Formula & Space group & Theory & CBM effective mass [m0] \\
\hline
Ti$_3$La$_2$O$_9$ & P2$_1$ & r²SCAN & 2.50 \\
In$_2$AgCsBr$_8$ & P$\bar{3}$ & r²SCAN+rVV10 & 0.38 \\
YAs$_3$S$_6$ & P2$_1$/m & r²SCAN+rVV10 & 0.46 \\
K3PuSb2Te6 & C2/m & r²SCAN+rVV10 & 18.00 \\